DFT-r2SCAN gives Pd3PtAu2 (P4/mmm) a 4d orbital population per Pd atom (occupied states) of 9.3, an occupied Pd 4d band center relative to the Fermi level of -2.35 eV, a 5d orbital population per Pt atom (occupied states) of 8.9, an occupied Pt 5d band center relative to the Fermi level of -3.05 eV, a 5d orbital population per Au atom (occupied states) of 9.7 and an occupied Au 5d band center relative to the Fermi level of -4.05 eV.
DFT-r2SCAN gives La2NiAuZn (P2_1/m) a 5d orbital population per La atom (occupied states) of 2.4, an occupied La 5d band center relative to the Fermi level of -2.10 eV, a 4f orbital population per La atom (occupied states) of 0.2, an occupied La 4f band center relative to the Fermi level of -1.71 eV, a 3d orbital population per Ni atom (occupied states) of 8.9 and an occupied Ni 3d band center relative to the Fermi level of -1.91 eV.
DFT-r2SCAN predicts that Cr2NiPt5 (Pbam) has a 3d orbital population per Cr atom (occupied states) of 4.9, an occupied Cr 3d band center relative to the Fermi level of -2.22 eV, a 3d orbital population per Ni atom (occupied states) of 8.7, an occupied Ni 3d band center relative to the Fermi level of -2.29 eV, a 5d orbital population per Pt atom (occupied states) of 9.0 and an occupied Pt 5d band center relative to the Fermi level of -3.72 eV.
r2SCAN+rVV10 gives Na2Y3AgSe6 (C2/m) a 4d orbital population per Ag atom (occupied states) of 9.9, a mean energy of the filled silver 4d states measured from the valence band edge of -2.72 eV, a 4d orbital population per Y atom (occupied states) of 1.8, a 4p orbital population per Se atom (occupied states) of 4.9 and a mean energy of the filled selenium 4p states measured from the valence band edge of -1.98 eV.